Within r²SCAN+rVV10, CdPbO2 (P4mm) (remark: doubtful: the cell is unstable against strain in DFT) is found to have an elastic constant C11 of 75.56 GPa, an elastic constant C12 of 103.3 GPa, an elastic constant C13 of 22.94 GPa, an elastic constant C33 of 28.79 GPa and an elastic constant C44 of 8.46 GPa. Within r²SCAN+rVV10, ordered In0.5Ga0.5S0.5Se0.5 (P3m1) is found to have a theoretical minimum vertical band gap of 1.140 eV. PbSnO2 (P4mm) (+2.4% biaxial strain in the (001) plane) was studied in LDA, where its average volume per atom equals 18 Å3/atom. Within PBE+U, K2LiFeF6 (P-3m1) is found to have a softest optical mode frequency at q = 0 (negative if unstable) of -28.15 cm^-1. Within PBEsol, CuPt-ordered Al0.5Ga0.5As (R3m) is found to have a G_Hill of 40.41 GPa, a VRH Young's modulus of 102.0 GPa and a ΔE (vs. Pmn21 phase) of -8.55 meV per atom. Within PBE, a two-dimensional (2D) nanosheet of ordered HfNCl0.5Br0.5 is found to have a ⟨dNN⟩ of 2.365 Å, a vertical distance between the top and bottom atoms of 6.408 Å, an a of 3.620 Å and a mean bond length between the Hf site and its 4 nearest neighbours of 2.143 Å. Within SevenNet-l3i5 (machine-learned potential), ZrTi3O8 (Cmmm) (+1.5% shear strain between [100] and [010]) (remark: without LO-TO splitting) is found to have a top zone-centre optical mode of 756 cm^-1. A sheet of Al4TeSeS2 was studied in PBEsol, where its conduction-band effective mass equals 0.43 m_0. Within PBEsol, titanium(IV) oxide (P3_121) (-2% biaxial strain parallel to (0001)) is found to have an elastic strain energy of 1.793 meV per atom and an average in-plane stress (σxx + σyy)/2 (tensile > 0) of -0.318 GPa. Pb3HfTi2O9 (Cm) was studied in PBE (remark: doubtful: it includes the strain energy of another functional's geometry), where its formation energy per atom equals -2.4 eV per atom. Within optB88-vdW, ordered Ta0.5Nb0.5P (P-6m2) is found to have an electronic density of states near the Fermi level (within about 0.2 eV) of 0.220 states/eV per atom. Within PBE, NdAuPb (P6_3mc) is found to have an electronic density of states near the Fermi level (within about 0.2 eV) of 1.999 states/eV per atom, a DOS spin polarization near EF of 74.57 % and a largest atomic spin magnetic moment of 3.502 μ_B. Ba2Mn3As2O2 (I-4m2) (-2% [110] uniaxial strain) was studied in HSE06, where its theoretical band gap Eg equals 0.0 eV. NaBaTiBiO6 (F-43m) was studied in r²SCAN+D3(BJ)-ATM, where its average volume per atom equals 13 Å3/atom. Within r2SCAN, C2Si3O10 (C2) is found to have a density ρ of 1.984 g/cm^3, a ⟨dNN⟩ of 1.476 Å, an a of 8.922 Å, a unit cell dimension b of 10.95 Å, a cell parameter along the c axis of 6.271 Å and a conventional unit cell angle β of 132.8 degrees. Co3Pd (C2/m) (-0.75% biaxial strain parallel to (001)) was studied in PBEsol, where its a equals 8.727 Å, its unit cell dimension b equals 5.063 Å, its cell parameter along the c axis equals 4.383 Å, its density ρ equals 10.27 g/cm^3, its ⟨dNN⟩ equals 2.431 Å and its minimum distance from Co to its nearest neighbors equals 2.389 Å.